In7GaTe3Se5 (P3m1), under biaxial strain of +3% in the (0001) plane; MACE-MPA-0+D3(BJ) (machine-learned potential); strain energy per atom 10.94 meV atom⁻¹; mean biaxial stress (tension positive) 1.775 GPa
Pb2ZnReO6 (I4/m); DFT-LDA (remark: doubtful: it includes the strain energy of another functional's geometry); formation enthalpy -1.63 eV per atom
MnFe3PtNi (Pmm2), pressure: 5 GPa; r²SCAN (remark: doubtful); volume per atom 12.5 Å^3/atom
RuZrNbN2 (R3m); PET-OMat-S (machine-learned potential); volume per atom 12.6 Å^3/atom
KGeO (I4/mmm); GGA-PBEsol; mean density of states in a window of roughly ±0.2 eV centred on EF 0.306 states/eV per atom
Ti4Mo3 (C2/m), under biaxial strain of +1.5% in the (100) plane; GGA-PBEsol; volume per atom 15.8 Å^3/atom
AgSc2AsSe2 (I-4m2); MS0; hole effective mass mh* harmonically averaged over directions 0.930 m0
Ba2SnSeS6 (Pmn21); GGA-PBEsol; hole effective mass mh* harmonically averaged over directions 0.615 m0
CoPd2 (Immm), under biaxial strain of +2.25% in the (001) plane; PBEsol+SOC; magnetization M 0.88 Bohr magnetons per atom
C28H16N2 (C2/c), +1.2% shear strain between [010] and [001]; r²SCAN+D3(BJ) (remark: doubtful); hole effective mass mh* harmonically averaged over directions 4.755 m0
Ta4Ru2NiAl9 (P4mm), -4.5% biaxial strain in the (001) plane; MGGAC; mean density of states in a window of roughly ±0.4 eV centred on EF 0.536 states/eV per atom
Mn6NiBi2 (P-62m), under biaxial strain of -3% in the (10-10) plane; HSE03; mean density of states in a window of roughly ±0.2 eV centred on EF 0.210 states/eV per atom; largest local magnetic moment (spin contribution) 4.482 μ_B; strain energy per atom 8.322 meV atom⁻¹; mean biaxial stress (tension positive) -2.267 GPa
Sc2TaPO8 (Cmmm), at 6 GPa; GGA-PBEsol; hole effective mass mh* harmonically averaged over directions 2.405 m0
MnPt3Se8 (C2/m); HSE; theoretical band gap 0.00 eV
1T-tantalum disulfide; r²SCAN+rVV10; mean density of states in a window of roughly ±0.2 eV centred on EF 0.505 states/eV per atom; average Fermi velocity 5.313 10⁵ m/s
Li3VO4 (I4/mmm), on the lattice of Li3NbO4; PET-OMat-S (machine-learned potential); Hill-averaged shear modulus GH 65.59 GPa; Young's modulus E in the Hill approximation 148.7 GPa; elastic stiffness c11 148.4 GPa; elastic stiffness c12 59.71 GPa; elastic stiffness c13 37.32 GPa; elastic stiffness c33 80.03 GPa